First-principles data

PBEsol run on Ba4SbBiO [No. 107] finished: me* = 0.16 m0
PET-MAD-S 1.6 (machine-learned potential) run on SrCaAu2Zn intermetallic [No. 44] (remark: without LO-TO splitting) finished: ω_max(Γ) = 162 cm^-1
HSE06+BSE run on scandium hafnium oxide Sc2HfO5 [No. 15] finished: binding energy of the lowest zero-momentum exciton = 0.658 eV, E_opt (first bright exciton) = 5.433 eV, real part of the complex refractive index at 589 nm with excitonic effects = 2.127
rVV10 run on AgCaSI [No. 166] finished: frequency of the lowest Γ-point optical mode (negative values denote imaginary frequencies) = 32.71 cm^-1
LDA run on AgGaSeTe [I212121] (remark: doubtful: it includes the strain energy of another functional's geometry) finished: ΔHf = -0.3 eV/atom
BEEF-vdW run on Ca3AlGa2Si2TaO14 [No. 5] (remark: doubtful) finished: harmonic mean of the directional hole effective masses = 3.756 m0
PET-OMAD-S (machine-learned potential) run on VRhSn intermetallic [No. 216] finished: average volume per atom = 18 Å³ per atom
r²SCAN-L run on gold silicide Au3Si [No. 47] finished: DOS near EF (about ±0.2 eV) = 0.296 states/eV per atom, Fermi-surface average of vF = 9.778 10⁵ m/s
r2SCAN run on Rb3RhH6 [Fm-3m], -2.4% uniaxial strain along [110], other dimensions held finished: strain energy = 1.404 meV per atom, applied uniaxial stress (σ > 0 for tension) = -1.172 GPa
SevenNet-l3i5+D3(BJ) (machine-learned potential) run on thionyl chloride [No. 11] finished: VRH shear modulus G = 3.74 GPa, Young's modulus (Voigt–Reuss–Hill average) = 9.78 GPa, νH = 0.307
HSE06 run on SnPbGeTe3 [Cc] finished: ΔHf = -0.2 eV/atom
GLLB-SC run on CaTlSCl [R3m] finished: computed band gap = 4.4 eV
PBEsol run on Ba2HFI2 [No. 115] finished: elastic stiffness c33 = 36.89 GPa, elastic stiffness c44 = 20.34 GPa, νH = 0.270, polycrystalline longitudinal sound velocity = 3.183 km s⁻¹, polycrystalline transverse sound velocity = 1.787 km s⁻¹, θD from the mean sound velocity = 196.2 K
PET-MAD-S 1.6 (machine-learned potential) run on ScAu4Sn intermetallic [No. 216] finished: νH = 0.435
PET-MAD-S 1.6 (machine-learned potential) run on GaNa4I2Cl3 [No. 8] finished: average volume per atom = 27 Å³ per atom
LDA run on Te4Sb3AsI4 [Cm] finished: ΔHf = -0.4 eV/atom